When ZnO (space group P63mc) (wurtzite structure, in compression along [2-1-10], other stresses relaxed) is calculated with r²SCAN (remark: past the first instability in r2SCAN), the length of the most stretched Zn–O bond at 14% compressive strain is 1.960 angstrom, the length of the most stretched Zn–O bond at 16% compressive strain is 1.959 angstrom, the length of the most stretched Zn–O bond at 18% compressive strain is 1.959 angstrom, the length of the most stretched Zn–O bond at 20% compressive strain is 1.958 angstrom, the length of the most stretched Zn–O bond at 22% compressive strain is 1.960 angstrom and the length of the most stretched Zn–O bond at 24% compressive strain is 1.959 angstrom.